Crystal  Symmetry  Theory  Computed min. direct gap [eV]  experiment
LiTiPtIn  F-43m  HSE  1.95  -
zinc telluride (ZnTe)  -  HSE  2.24  band gap 2.25 eV (cubic, 300 K)